Computed values

Q: What does r²SCAN give for the (100) WTa10 surface (space group C2/m, monoclinic) (film 5.8 angstroms in thickness)?
A: The electronic density of states near the Fermi level (within about 0.2 eV) is 0.971 states/eV per atom.

Q: What does r2SCAN+D3(BJ)-ATM give for the point defect As_N (site 2 of 2) in Hf8CN4 (space group R-3m, rhombohedral) (1 out of 8)?
A: The electronic density of states near the Fermi level (within about 0.4 eV) is 0.414 states/eV per atom.

Q: What does PBEsol give for Pd substituting for Co in CoNiCu2 (space group P3m1) (25% Pd)?
A: The electronic density of states near the Fermi level (within about 0.4 eV) is 0.881 states/eV per atom, the spin polarisation of the electronic states near the Fermi level is -53.47 %, the total magnetic moment per cell is 6.886 μ_B and the maximum local spin moment is 1.665 μ_B.

Q: What does MS-PBEl give for the point defect Nb_Hf× (site 2 of 2) in ordered Hf1.5Zr0.5NbN3 (space group P-6m2, hexagonal) (cell size N_atoms = 48)?
A: The electronic density of states near the Fermi level (within about 0.4 eV) is 0.354 states/eV per atom.

Q: What does r²SCAN give for a neutral La vacancy (site 1 of 5) in MgLa12In3 (space group P4/mmm) (32-atom cell, from the pure elements)?
A: The defect formation energy is 0.84 eV.

Q: What does r²SCAN give for ZnCoRuTa (space group F-43m, cubic)?
A: The electronic density of states near the Fermi level (within about 0.4 eV) is 0.222 states/eV per atom.

Task: estimate the r2SCAN+D3(BJ)-ATM result for the point defect v_Nb× in VNb2Ta2N5 (space group P-6m2, hexagonal) (40-atom supercell, referenced to the pure elements).
Answer: defect formation energy 4.15 eV

Q: What does PBEsol+DMFT give for the point defect Co_Ru in Ni4RuTa (space group F-43m, cubic) (1 out of 4)?
A: The maximum long-time d-shell magnetic moment in the paramagnetic phase is 1.390 μ_B and the largest instantaneous d-shell magnetic moment is 1.768 μ_B.